* Cs4SbBr (C2/c, #15): r2SCAN+rVV10 quadrupole coupling size (Br) 54.6 MHz, highest NQR line (Br) 27.3 MHz
* C13H14ClN (P2_1, #4): r2SCAN+rVV10 quadrupole coupling size (Cl) 4.23 MHz, highest NQR line (Cl) 2.37 MHz
* Ba3O2Br2 (C2/m, #12): r2SCAN+rVV10 quadrupole coupling size (Br) 10.7 MHz, highest NQR line (Br) 6.11 MHz
* Hf2NiIr3Si4 (P-4m2, #115): r2SCAN meta-GGA quadrupole coupling size (Ni) 9.43 MHz, highest NQR line (Ni) 4.71 MHz